Computed values

When ordered PbTe0.5S0.5 (P4/mmm) is calculated with DFT-PBEsol (remark: doubtful: the cell and its end members may not have kept one structure), the ΔH_mix relative to PbS (Fm-3m) and PbTe (Fm-3m) is 90.71 meV atom⁻¹. When ordered PbTe0.25S0.75 (Pm-3m) is calculated with PET-OMAD-S (machine-learned potential) (remark: doubtful: the cell and its end members may not have kept one structure), the ΔH_mix relative to PbS (Fm-3m) and PbTe (Fm-3m) is 67.11 meV atom⁻¹.